DFT results

Task: estimate the HSE06 result for the (100) surface of tetragonal Al1 As2 In2 Sb1 in I-4m2, #119 (d_slab = 10.8 Å).
Answer: calculated E_g^dir 1.204 eV

Q: What does HSEsol give for orthorhombic C1 Hf3 P1 in Cmcm, #63?
A: The density of states N(E) averaged over approximately E_F ± 0.4 eV is 0.295 states/eV per atom.

Q: What does rMS-RPBEl give for palladium incorporated on the rhodium sublattice in tetragonal Cu6 Pt1 Rh1 in P4/mmm, #123 (sublattice concentration 1/4)?
A: The density of states N(E) averaged over approximately E_F ± 0.4 eV is 0.654 states/eV per atom.

Task: estimate the r²SCAN result for the (11-20) surface of trigonal Ga2 Mn1 Rh3 in P-3m1, #164 (d_slab = 4.2 Å).
Answer: work function Φ 4.74 eV

Q: What does TM give for a neutral vacancy on the tungsten sublattice in rhombohedral Ge4 Ru3 W1 in R3, #146 (32-atom cell, chemical potentials of the pure elements) (remark: doubtful: it includes the strain energy of another functional's geometry)?
A: The formation energy E_f is 0.07 eV.

Task: estimate the r²SCAN result for iodine incorporated on the sulfur sublattice (next to 2 Sn and 1 Zr) in monoclinic S4 Se4 Sn3 Zr1 in C2/m, #12 (sublattice concentration 1/8).
Answer: calculated width of the largest electronic gap close to E_F 0.392 eV and calculated gap between the highest occupied and lowest unoccupied levels 0.000 eV

Q: What does OFR2 give for cadmium incorporated on the indium sublattice in tetragonal In2 Mg1 Rh3 in P4/mmm, #123 (sublattice concentration 1/8) (remark: doubtful: it includes the strain energy of another functional's geometry)?
A: The energy of substitution is 0.77 eV.

Task: estimate the GAM result for MgRh2BiO6 in R3 (remark: doubtful: the average over energy may be far from the value at the Fermi level itself, and can even change the other way).
Answer: density of states N(E) averaged over approximately E_F ± 0.4 eV 0.294 states/eV per atom

Task: estimate the r2SCAN+SOC result for antimony incorporated on the germanium sublattice (12-fold site) in trigonal Ge7 V10 in P-31m, #162 (sublattice concentration 1/14).
Answer: density of states N(E) averaged over approximately E_F ± 0.4 eV 0.755 states/eV per atom

Task: estimate the HSE06 result for neutral antisite platinum on the tantalum sublattice in tetragonal Fe1 Pt1 Ta4 in P4/mcc, #124 (24-atom simulation cell).
Answer: density of states N(E) averaged over approximately E_F ± 0.4 eV 0.618 states/eV per atom

Q: What does LDA give for the (100) surface of orthorhombic Ca2 Pb1 in Pnma, #62 (d_slab = 18.4 Å) (remark: doubtful: it includes the strain energy of another functional's geometry)?
A: The specific surface energy is 0.75 J m⁻².

Task: estimate the r²SCAN result for gallium incorporated on the silicon sublattice in gamma-Y2Si2O7 (sublattice concentration 1/8).
Answer: net spin magnetization integrated over the cell 1 Bohr magnetons and maximum site-projected spin moment 0.654 Bohr magnetons

Task: estimate the r2SCAN-L result for silver incorporated on the aluminum sublattice in B2 NiAl (sublattice concentration 1/16).
Answer: energy of substitution 1.88 eV

Task: estimate the vdW-DF3-opt1 result for the (110) surface of LaYAl2 in P4/mmm (10.3 Å film).
Answer: work function Φ 3.20 eV

Q: What does r²SCAN give for Ta substituting for Ge (site 2 of 2) in Ge in P43212 (4.17% Ta)?
A: The lattice parameter a is 5.997 angstrom, the c is 6.891 angstrom, the ⟨d⟩ from the doped site to its 4 NNs is 2.597 angstrom and the volume change per atom is -1.435 %.

Q: What does PBEsol+SOC give for ruthenium incorporated on the hafnium sublattice in CdI2-type HfSe2 (25% Ru doping) (remark: doubtful: the moment doesn't fit the electron count, so bands are partly filled on this k-mesh)?
A: The net spin magnetization integrated over the cell is 0.676 Bohr magnetons, the maximum site-projected spin moment is 0.421 Bohr magnetons and the magnitude of the largest atomic orbital magnetic moment is 0.082 Bohr magnetons.